Computed values

We ran N12 on V₃Al (space group P4/mmm) and found that its elastic Debye temperature is 451.7 K.